MACE-MPA-0 (machine-learned potential) predicts that Ti3Nb2N5 in R-3m has a ΔHf of -1.47 eV per atom.

DFT (PBE) gives TiRuBi₂O₆ in P4/mmm, No. 123 (remark: doubtful: it includes the strain energy of another functional's geometry) a ΔHf of -1.44 eV per atom.